Formula, Case, Method, Maximum Cl–Si–Cl valence angle [degrees]
gaseous Si(CF3)Cl3⁻, "doublet, anion of: trichloro(trifluoromethyl)silane", ωB97X-D3(BJ), 157